Within r²SCAN+rVV10, the etch step (*N)2(*NH)Si(OH) + HF(g) + NH3(g) → (*N)2SiF(OH)···*NH2 + NH3(g) (HF adding across the Si-N back bond (to *NH), with NH3 as the proton's relay) on β-Si3N4(0001) slab capped with 6.0 OH/nm² and 6.0 NH/nm² (in-plane cell area of 1.50 nm²) (remark: this method missed its lab check on barriers; a higher saddle may lie on the way; a lower path may exist; a proton is already shared or passed in the adsorbed state; the saddle covers only a later part of the step; the surface is metastable, as it has a lower form) is found to have an energy barrier from the adsorbed reactants to the transition state of 1.60 eV and an overall E_a (max. rise from any state to a later one, incl. desorption) of 1.90 eV.
Within rev-vdW-DF2, the dissociation of adsorbed Si2H6 into adsorbed SiH3SiH2 and H on the Ni-covered, Si-terminated NiSi2(111) surface (15.6 Ni nm⁻²) (A = 1.15 nm²) (remark: this method missed its lab check on clean surfaces' barriers; the surface itself rearranges; it binds differently on the clean surface) is found to have a difference in gas-referenced transition-state energy between the covered and clean surfaces (covered − clean) of -2.34 eV.
A Si atom (bonded to 3 Si at 2.35 to 2.40 Å; 2.1 Å from the defect's centre; 7.6 Å into the Si from the other interface) at a Si vacancy (charge -1; spin moment 1 μB; 7.5 Å into the Si from the interface) in a stack of pseudomorphic Si0.75Ge0.25 layer on the Si(001) substrate was studied in r²SCAN ΔSCF on HSE06 geometries (remark: atoms' shifts narrowly missed their lab check; one small model of the interface; the mean of any spin-split line; includes a move of the unpaired electrons, which photoemission may not show; the frozen core made Si's shifts 12% too large in test molecules), where its change in the same atom's Si 2p binding energy on introducing the defect equals -0.99 eV.
An O atom (bonded to 1 In, 1 Ga and 1 Zn; 2.75 Å from the defect) at an O vacancy with one H 2.5 Å away (charge -1; as H on metal; the missing O was bonded to 2 In, 1 Ga and 1 Zn; the metals nearest to the vacant site are In at 1.6 Å, Ga at 1.7 Å, Zn at 2.3 Å, In at 2.6 Å and In at 3.5 Å) in In-Ga-Zn oxide (amorphous, 2:3:1 metal atomic ratio) was studied in HSE06 on r²SCAN geometries (remark: such values missed their lab check; a learned potential made the glass; metals trap two of the electrons, and in HSE06 such forms are almost never as stable as charge +1), where its NQCC C_Q for ¹⁷O equals 5.27 MHz.